DFT results

TiPt2Zn (space group No. 139) was studied in r2SCAN meta-GGA, where its unscreened plasma energy of free electrons equals 2.40 eV, its least unscreened plasma energy over polarisations equals 2.06 eV, its lowest plasmon equals 12.86 eV, its sunlight absorbed by an opaque piece equals 45 %, its daylight through a 10 nm film equals 15 % and its width of hyperbolic range equals 0.00 eV. Within r2SCAN meta-GGA, MoZn7 (space group Fm-3m) is found to have an absorption of a small sphere in water (400 to 700 nm) of 8.3 μm²/μm³ and an absorption of a small sphere in water (700 to 1350 nm) of 6.4 μm²/μm³. Within r2SCAN+rVV10, C6H4BCl3N2Se (space group No. 12) is found to have a field gradient Vzz (B) of -0.35 ×10²¹ V/m², a field gradient's asymmetry (B) of 0.57, a quadrupole coupling size (B) of 0.346 MHz, a highest NQR line (B) of 0.182 MHz, a field gradient Vzz (Se) of 47.7 ×10²¹ V/m² and a field gradient's asymmetry (Se) of 0.61. Within r2SCAN + spin-orbit coupling, Cu2HfS3 (space group No. 11) is found to have a valence spin splitting of 0.00 meV, a valence spin splitting coefficient α of 0.00 eV Å, a conduction spin splitting of 0.00 meV and a conduction spin splitting coefficient α of 0.00 eV Å. Ta10Ge6B (space group No. 162) was studied in r2SCAN meta-GGA, where its plasma frequency equals 3.15 eV, its rms Fermi velocity equals 3.92 ×10⁵ m/s, its resistivity times mean free path equals 21.0 ×10⁻¹⁶ Ω m², its lowest plasma frequency equals 3.03 eV, its highest plasma frequency equals 3.20 eV and its resistivity times mean free path along best axis equals 20.3 ×10⁻¹⁶ Ω m². Within r2SCAN meta-GGA, Sr2AuSn (space group No. 11) is found to have a colour CIELAB (L*) of 75, a colour CIELAB (a*) of 3, a colour CIELAB (b*) of 7 and a colour CIELAB (C*) of 7. Ti4Ru3Zn (space group No. 47) was studied in r2SCAN meta-GGA, where its wavelength (dip in reflectance) equals 550 nm and its reflectance (dip in reflectance) equals 55 %. Ca4As2Se (space group No. 227) was studied in r2SCAN+rVV10, where its calculated band gap equals 1.36 eV. ScZr5Al2 (space group Pbam) was studied in r2SCAN meta-GGA, where its reflectance (450 nm) equals 56 %, its reflectance (550 nm) equals 59 %, its reflectance (633 nm) equals 59 % and its reflectance (650 nm) equals 60 %. L12 LaPd3 (space group Pm-3m) was studied in r2SCAN meta-GGA, where its mean Bader basin volume (La) equals 18.1 Å³ and its mean Bader basin volume (Pd) equals 18.7 Å³. Within HSE06 hybrid DFT, CaNi2P2 (space group P4/nmm) is found to have a calculated band gap of 0.00 eV. Within r2SCAN meta-GGA, Sc2CoGeSi (space group No. 12) is found to have an electrons per atom (filled shells, Ge 4p) of 3.3, a band centre from the Fermi level (filled shells, Ge 4p) of -2.89 eV, an electrons per atom (filled shells, Si 3p) of 3.1 and a band centre from the Fermi level (filled shells, Si 3p) of -3.51 eV.